First-principles data

formula & symmetry & theory & remark & energy of mixing from Ge2SiN4 and Ge2SnN4 in the R3m structure [meV/atom] \\
\hline
rhombohedral Ge$_{4}$SnSiN$_{8}$ & R3m, rhombohedral & r²SCAN+D3(BJ) & doubtful: it includes the strain energy of another functional's geometry & 49.97 \\